r2SCAN gives HfPdIn2 (P4/mmm) a density of 11.03 g/cm³, a mean distance to the nearest neighbour of 2.890 Å, a lattice constant a of 3.178 Å, a lattice constant c of 7.672 Å and a mean distance from the Hf site to its 12 nearest neighbours of 3.123 Å.

PET-OMAD-S (machine-learned potential) gives Mg<sub>3</sub>STe<sub>2</sub> (Imm2, No. 44) a volume of 29.3 Å³/atom.

rVV10 gives 1T-NbS<sub>2</sub> a computed band gap of 0.00 eV. Experiment gives NbS2 (phase not stated) a band gap of 0 eV (a metal, no gap).

r2SCAN predicts that ordered In<sub>0.25</sub>Al<sub>0.75</sub>P<sub>0.75</sub>Sb<sub>0.25</sub> (Amm2, No. 38) has a lowest optical phonon at the zone centre (negative if imaginary) of 37.31 cm⁻¹.